Within DFT-r2SCAN, Ti₅Nb₃ (Pmm2) is found to have a largest atomic moment of 0.92 μB, a magnetisation of 0.00 T, a size of the spin polarisation at Fermi level of 0.00 % and a lead of parallel spins over the best other order of -48 meV per magnetic atom.
Within DFT-r2SCAN, Ta2NiRh5 (Pbam) (remark: the magnetic order is undecided) is found to have a largest atomic moment of 0.17 μB, a magnetisation of 0.03 T, a size of the spin polarisation at Fermi level of 11 % and a lead of parallel spins over the best other order of 0.0 meV per magnetic atom.
Within r2SCAN+U, Cr₂GeO₆ (P4₂/mnm) is found to have a largest atomic moment of 1.87 μB, a magnetisation of 0.55 T, a size of the spin polarisation at Fermi level of 100 % and a lead of parallel spins over the best other order of 33 meV per magnetic atom.
Within DFT-r2SCAN, Mo₁₁Cr₅ (Pm) is found to have a largest atomic moment of 2.14 μB, a magnetisation of 0.01 T, a size of the spin polarisation at Fermi level of 2 % and a lead of parallel spins over the best other order of -163 meV per magnetic atom.